Simulation summary

| Compound | Space group | Case | Theory | Result | experimental value |
|---|---|---|---|---|---|
| RbLiO | Pnma | - | HSE06 | E_f -1.4 eV/atom | - |
| La2RhSn4 | P-1 | - | r²SCAN | magnetic moment 0.0 μB per atom | - |
| SnPO3F | Cc | - | r2SCAN+rVV10 | layer exfoliation energy 20.4 meV/Å² | - |
| GeC4F2 | P2_1 | - | r2SCAN+rVV10 | ρ 2.74 g/cm3; energy relative to competing phases 50 meV/atom; crystal binding energy relative to isolated atoms 6.14 eV/atom; DOS(EF) 0.00 per eV per atom | - |
| Ir2Bi7I3 | Cm | - | HSE06 | computed energy gap 0.5 eV | - |
| SiO2 | I4/m | - | r²SCAN | E_f -2.8 eV/atom | SiO2 (amorphous, vitreous): formation enthalpy -903.49 kJ/mol (298 K) |
| Li2MnTeO6 | P-31c | - | r2SCAN+U | ρ 4.70 g/cm3; energy relative to competing phases -39 meV/atom | - |
| Hg4FeSe5 | Imm2 | - | r²SCAN | E_f -0.3 eV/atom | - |
| B2 RhGa | Pm-3m | (110) surface | r²SCAN | surface energy γ 1.3 J m⁻² | - |
| KFeO3 | Fd-3m | - | r2SCAN+U | ρ 3.81 g/cm3; energy relative to competing phases 261 meV/atom | - |
| CaVHO2 | I4/mcm | - | r²SCAN | E_f -2.3 eV/atom | - |
| K2HgF2 | P4/nmm | - | HSE06 | computed minimum direct band gap 2.17 eV | - |
| Mg3B2 | P6_3/mmc | - | r²SCAN | shear modulus 53 GPa; Young's modulus (Y) 129 GPa | - |
| KPN2 | I-42d | - | r²SCAN | ρ 3.29 g/cm3; energy relative to competing phases -56 meV/atom; crystal binding energy relative to isolated atoms 4.16 eV/atom | - |
| LiLuSiO4 | Pbcn | - | HSE06 | average volume per atom 10 Å3/atom | - |
| KInSnS4 | P2/m | - | r2SCAN+rVV10 | average volume per atom 26 Å3/atom | - |